r2SCAN+U predicts that ferrous pseudobrookite (FeTi$_{2}$O$_{5}$) has a MFP above which phonons contribute half of κ$_{L}$ at 300 K from the Boltzmann transport equation with r²SCAN+U of 54.2 nm and a Γ$_{4ph}$/Γ$_{total}$ of heat-carrying phonons at 300 K (r2SCAN+U, BTE) of 8.0 %. r²SCAN gives a (010)-oriented YAl$_{7}$N$_{8}$ surface (#8) a surface energy σ of 2.1 J/m². r2SCAN+rVV10 gives PbBi$_{2}$Te$_{4}$ (#166) a lattice contribution to the thermal conductivity along a at 300 K (Boltzmann transport, r2SCAN functional) of 1.54 W/(m K), a r2SCAN lattice thermal conductivity κ$_{L}$ in the b direction at 300 K from the phonon Boltzmann equation of 1.54 W/(m K), a κ$_{L}$ along c at 300 K (r2SCAN-BTE) of 0.74 W/(m K), a r2SCAN BTE mean free path Λ$_{50}$ at 50% thermal conductivity accumulation at 300 K of 20.2 nm, an isotopically pure average lattice thermal conductivity at 300 K (r2SCAN, BTE) of 1.28 W/(m K) and a four-phonon scattering fraction for heat-carrying modes at 300 K from the Boltzmann transport equation with r2SCAN of 10.0 %. r²SCAN gives the (201) surface of V5C2 (C2/m) a work function Φ of 4.7 eV. GGA-PBEsol predicts that Y$_{2}$Ge (#63) has a K$_{0}$ of 60 GPa. HSEsol gives KNb$_{3}$O$_{8}$ (#14) a formation energy of -2.7 eV/atom. r2SCAN with independent particles and HSE06's gap gives chalcopyrite LiInSe$_{2}$ a polarization-dependent absorption edge shift of 0.07 eV and an IPA optical dielectric constant of 5.38. an independent-particle absorption spectrum (r2SCAN, shifted to HSE06's gap) predicts that Hf$_{2}$ZrN$_{4}$ (#63) has a computed energy of the absorption threshold above the fundamental gap of 0.82 eV, a 589 nm birefringence of 0.929 and a RI at 589 nm of 3.48.